We ran HSEsol on GeCu3 (P63/mmc) and found that its density of states within about 0.2 eV of the Fermi level is 0.216 states/eV per atom.
When Sc4In3N7 (R-3m) is calculated with DFT (PBEsol), the lowest optical phonon at the zone centre (negative if imaginary) is 70.73 cm⁻¹.
When ordered In0.2Ga0.8As0.4Sb0.6 (Imm2) (under biaxial strain of -1% in the (001) plane) is calculated with DFT (PBEsol), the volume is 26.9 Å³/atom.
We ran r²SCANh on ordered KCl0.5Br0.5 (P4/mmm) and found that its calculated band gap is 6.02 eV.
We ran HSE06 hybrid DFT on intermetallic OsGaAl (I4mm) and found that its calculated band gap is 0.78 eV.
We ran BEEF-vdW on BaCaOTe (P63mc) and found that its lowest optical phonon at the zone centre (negative if imaginary) is 45.31 cm⁻¹.
We ran r2SCAN meta-GGA on Hg3Mg3Se5Te (P3m1) and found that its density is 5.703 g/cm³, its mean distance to the nearest neighbour is 2.628 Å, its lattice constant a is 4.356 Å, its lattice constant c is 21.21 Å and its mean distance from the Hg site to its 4 nearest neighbours is 2.691 Å.
We ran r2SCAN meta-GGA on In2B4As3Bi3 (P3m1) (at the lattice parameters of In2B4As3Sb3) and found that its mean distance to the nearest neighbour is 2.275 Å and its mean distance from the Bi site to its first shell of neighbours is 2.343 Å.
We ran DFT (PBEsol) on TiGeO4 (I-4m2) (under biaxial strain of +2.4% in the (001) plane) (remark: without LO-TO splitting) and found that its highest zone-center phonon is 682 cm-1.
We ran HSE06+D3 on Al2S2ClBr (Cm) (remark: without LO-TO splitting) and found that its highest zone-center phonon is 572 cm-1.
We ran r²SCAN+SOC on the hafnium tin oxide HfSnO4 (C2/c) (under biaxial strain of +1.5% in the (100) plane) and found that its calculated smallest direct gap is 3.771 eV.
We ran MACE-MPA-0 (machine-learned potential) on intermetallic Co2PdPt5 (I4/mmm) (+1.2% uniaxial deformation along [001]) and found that its volume is 14.7 Å³/atom.